DFT results

CrV2NbN4 [I-4m2] was studied in PET-OMat-S (machine-learned potential), where its lowest q = 0 optical phonon frequency ν_opt (minus sign if imaginary) equals -152.5 cm^-1.